Calculated properties

1. Ba2SrIn2 in P-3m1: GGA-PBEsol (remark: doubtful) bulk resistivity at room temperature 107.1 μΩ·cm
2. Ca3Al4Ga2 in P-62m: GGA-PBEsol bulk resistivity at room temperature 31.9 μΩ·cm
3. BaAuGaSn2 in I4mm: GGA-PBEsol bulk resistivity at room temperature 18.3 μΩ·cm
4. OsIr3 in Cmmm: GGA-PBEsol bulk resistivity at room temperature 6.6 μΩ·cm
5. LaScIn4 in P6/mmm: r²SCAN bulk resistivity at room temperature 62.9 μΩ·cm
6. MgZr2Cu in P4mm: r²SCAN bulk resistivity at room temperature 25.2 μΩ·cm
7. BaIrNiCu in R3m: r²SCAN bulk resistivity at room temperature 22.4 μΩ·cm
8. RuCu5 in R32: r²SCAN bulk resistivity at room temperature 22.0 μΩ·cm
9. Zr6PtCu in Pm-3: r²SCAN (remark: doubtful) bulk resistivity at room temperature 113.7 μΩ·cm
10. SrMgHfPt2 in I-4m2: GGA-PBEsol bulk resistivity at room temperature 30.5 μΩ·cm
11. La3AgN3 in P4/mmm: r²SCAN bulk resistivity at room temperature 37.3 μΩ·cm
12. LaScSe2 in R-3m, constrained to the YScSe2 lattice: GGA-PBEsol bulk resistivity at room temperature 18.2 μΩ·cm